According to GGA-PBE, ordered Sc₀.₅In₀.₂₅Al₀.₂₅N in P2/m, no. 10 (-3% biaxial strain parallel to (010), zero out-of-plane strain) has a strain energy E_s of 34.25 meV/atom and an average in-plane stress (tensile positive) of -17.13 GPa.
At the r2SCAN meta-GGA level, Sn₂Sb₂Se₅ in Cm, no. 8 ([100] axis strained by -3%, remaining dimensions unchanged) shows a strain energy E_s of 5.502 meV/atom and a stress along the uniaxial loading direction (positive for tension) of -2.008 GPa.
According to MACE-MPA-0+D3(BJ) (machine-learned potential), W2S3Se in Cm (-1.5% uniaxial strain along [010], other dimensions held) has a strain energy E_s of 3.267 meV/atom and a stress along the uniaxial loading direction (positive for tension) of -3.906 GPa.
At the MACE-MPA-0 (machine-learned potential) level, 21R-SiC in R3m, no. 160 (-1% uniaxial strain parallel to [0001]) shows a strain energy E_s of 1.761 meV/atom and a stress along the uniaxial loading direction (positive for tension) of -5.392 GPa.
At the GGA-PBE level, CuAu-ordered In₀.₅Ga₀.₅Sb ((110) biaxial strain, ε = -3%) shows a strain energy E_s of 12.62 meV/atom and an average in-plane stress (tensile positive) of -2.105 GPa.
At the SevenNet-0+D3(BJ) (machine-learned potential) level, ordered InP₀.₅As₀.₅ in Pmn2₁, no. 31 (+0.5% uniaxial strain parallel to [100]) shows a strain energy E_s of 0.126 meV/atom and a stress along the uniaxial loading direction (positive for tension) of 0.308 GPa.
According to PET-OMAD-S (machine-learned potential), a free-standing 2D crystal of NbSe₂ (-1% uniaxial strain along the shortest lattice vector) has a strain energy E_s of 0.566 meV/atom and an in-plane uniaxial stress (+ tensile, − compressive) of -0.562 N/m.
At the rigid-ion Morse (force field) level, MgSn₂O₅ in Cmcm, no. 63 (-1% uniaxial strain parallel to [010]) shows a strain energy E_s of 0.814 meV/atom and a stress along the uniaxial loading direction (positive for tension) of -2.006 GPa.
At the GGA-PBE level, CsSrCl3 in P1 (+2.25% shear strain between [100] and [010]) shows a strain energy E_s of 0.372 meV/atom and a τ_shear of 0.139 GPa.
At the bond-order (force field) level, ordered Cd₀.₅Zn₀.₅Te in R3m, no. 160 (+2% biaxial strain parallel to (0001), zero out-of-plane strain) shows a strain energy E_s of 8.116 meV/atom and an average in-plane stress (tensile positive) of 1.998 GPa.
According to GGA-PBEsol, Pb₃ZrTi₂O₉ in Pm, no. 6 ([100], [010] shear strain component = +4.5%) has a strain energy E_s of 4.399 meV/atom and a τ_shear of 2.637 GPa.
According to GGA-PBEsol, ordered In₀.₅GaAl₀.₅O₃ in R3, no. 146 (+1.5% uniaxial strain parallel to [0001]) has a strain energy E_s of 1.611 meV/atom and a stress along the uniaxial loading direction (positive for tension) of 3.887 GPa.